{"formula": "HgCdSeTe", "sg": "Fmm2", "xc": "PET-OMat-S (machine-learned potential)", "arithmetic mean of the Voigt and Reuss shear moduli [GPa]": 13.88, "isotropic Young's modulus in the Voigt–Reuss–Hill (VRH) scheme [GPa]": 37.05, "maximum zone-centre phonon frequency ω_max of the modelled cell [cm^-1]": 164.2, "configurational energy (P-4m2 ordering taken as zero) [meV per atom]": -0.396, "Poisson's ratio (Hill)": 0.335, "polycrystalline longitudinal sound velocity [km s⁻¹]": 2.942}